First-principles data

At the r²SCAN level, Zr2GeH (I4/mcm) shows a theoretical density of 6.85 g/cm³, a decomposition energy (negative if stable) of -30 meV/atom, an atomization energy per atom of 5.23 eV per atom and a DOS(EF) of 0.46 per eV per atom.
According to HSE06, pyrochlore Lu2Ti2O7 has a calculated energy band gap of 4.43 eV.
At the r²SCAN+rVV10 level, Li5CCl (#123) shows an E_f of -0.31 eV per atom.
According to r²SCAN, RbKO (#189) has an E_f of -1.09 eV per atom.
According to r²SCAN+U, K2CuMnF6 (#36) has a volume of 13.8 Å³/atom.
According to GGA-PBEsol, TiAgZn (P63/mmc) has an E_f of -0.10 eV per atom.
According to HSE06, CdAl2GeN4 (Pmn21) has a bulk modulus calculated with the HSE06 hybrid functional of 190 GPa, a G_HSE06 of 103 GPa and a Young's modulus calculated with HSE06 of 262 GPa.
At the PBE0 level, CsLi2Ba2MgF9 (#194) shows a PBE0 band gap of 9.61 eV.
At the r²SCAN+rVV10 level, Na2Ca3Sb4 (#2) shows an E_f of -0.90 eV per atom.
According to GGA-PBE, U2Ta3Si4 (#14) has a maximum local magnetic moment of 1.75 μB, a magnetic polarization J of 0.33 T, a magnitude of the spin polarization at the Fermi level of 65 % and an energy change from FM to the most stable non-FM ordering of 7 meV per magnetic atom.
According to r²SCAN, Sc2OsTl (Fm-3m) has a theoretical density of 10.52 g/cm³, an atomization energy per atom of 4.87 eV per atom and a DOS(EF) of 0.516 per eV per atom.
At the GGA-PBE level, LaNi4B4 (#86) shows a volume of 11.1 Å³/atom.
At the r²SCAN level, Mn3GeN (Pm-3m) shows a theoretical density of 6.51 g/cm³, an atomization energy per atom of 4.04 eV per atom and a DOS(EF) of 0.426 per eV per atom.
At the HSE06 level, Pb2ZnF6 (#64) shows a calculated energy band gap of 6.09 eV.
According to r²SCAN+rVV10, trigonal Mg3As2 has an E_f of -0.76 eV per atom. In the lab, Mg3As2 (phase not stated) shows a formation enthalpy of -440 kJ/mol (298 K, Knudsen effusion mass spectrometry).
At the r²SCAN+U level, NiMnSb2O8 (Imm2) shows an E_f of -1.65 eV per atom.
According to r²SCAN+rVV10, Sr(OH)Br (P213) has a theoretical density of 3.98 g/cm³, a decomposition energy (negative if stable) of 12 meV/atom and an atomization energy per atom of 4.36 eV per atom.
At the HSE06 level, Ag5Au3Hg4P8 (P2/m) shows a calculated energy band gap of 0.33 eV.
According to r²SCAN, Li3PtGe (#174) has an E_f of -0.30 eV per atom.
At the r²SCAN+rVV10 level, CsScS2 (#194) shows a total magnetic moment per atom of 0.00 μB per atom.
At the r²SCAN level, Tl2HgPdF6 (C2/m) shows a theoretical density of 8.13 g/cm³ and an atomization energy per atom of 3.09 eV per atom.
At the r²SCAN level, Ca3Y4Te9 (#166) shows a volume of 34.7 Å³/atom.
At the r²SCAN level, CrB-type LaGa shows an E_f of -0.69 eV per atom.
According to r²SCAN, Si4As2S11 (#5) has an E_f of -0.56 eV per atom.
At the r²SCAN+rVV10 level, KLi2Bi (#225) shows an E_f of -0.56 eV per atom.
At the GGA-PBE level, Ti3O4 (P21/m) shows an E_f of -2.77 eV per atom.
According to HSE06, Cs2CdIBr3 (#9) has a calculated energy band gap of 4.48 eV.
According to LDA, Pd3Sb (#225) (compare: mixture) has a V0 (LDA) of 15.49 Å³/atom and a LDA-calculated formation enthalpy ΔHf at 0 K of -0.374 eV per atom.
According to r²SCAN, Ce2Mn9Fe8 (#166) has a maximum local magnetic moment of 3.67 μB, a magnetic polarization J of 0.15 T and a magnitude of the spin polarization at the Fermi level of 48 %.
According to HSE06, AlTaO4 (#216) has an E_f of -2.99 eV per atom.
According to GGA-PBE, Mn5B3 (#140) has a theoretical density of 7.14 g/cm³, a decomposition energy (negative if stable) of 40 meV/atom, an atomization energy per atom of 5.16 eV per atom and a DOS(EF) of 0.68 per eV per atom.
According to r²SCAN+rVV10, BaIn2SiS6 (#9) has a calculated Eg (direct) of 2.76 eV.